Calculated properties

[r2SCAN+rVV10] AuCr2Te4 in Fd-3m: states at the Fermi level = 0.34 per eV per atom
[DFT-r2SCAN] La3Ag4Al4 in Immm: states at the Fermi level = 0.75 per eV per atom
[DFT-r2SCAN] Ti₃Co₄Ge₂Si₂ in #71: states at the Fermi level = 0.45 per eV per atom
[DFT-r2SCAN] Th6Mn23-type Zr₆Fe₂₃: states at the Fermi level = 0.58 per eV per atom
[r2SCAN+rVV10] Ta₄MoSe₁₀ in #8: states at the Fermi level = 0.20 per eV per atom
[DFT-r2SCAN] Mg2VAu8 in C2/m: states at the Fermi level = 0.35 per eV per atom
[DFT-r2SCAN] Sc₂InAl in #139: states at the Fermi level = 0.53 per eV per atom
[r2SCAN+rVV10] La₈SbP₃Te₄ in #166: states at the Fermi level = 0.41 per eV per atom
[DFT-r2SCAN] Mg₈Ag₆Al in #148: states at the Fermi level = 0.39 per eV per atom
[DFT-r2SCAN] Y6Pt2N in P21/c: states at the Fermi level = 1.00 per eV per atom
[DFT-r2SCAN] LiScAgIn in #216: states at the Fermi level = 0.15 per eV per atom
[DFT-r2SCAN] ZnIn₄Ga in #97: states at the Fermi level = 0.41 per eV per atom
[DFT-r2SCAN] HfTiAuIn in #99: states at the Fermi level = 0.71 per eV per atom
[DFT-r2SCAN] Sr₅Rh₁₉P₁₂ in #189: states at the Fermi level = 0.59 per eV per atom
[DFT-r2SCAN] Fe2MnAl in P4/mmm: states at the Fermi level = 0.59 per eV per atom
[DFT-r2SCAN] Ba₂ScPd₄Sn₃ in #115: states at the Fermi level = 0.53 per eV per atom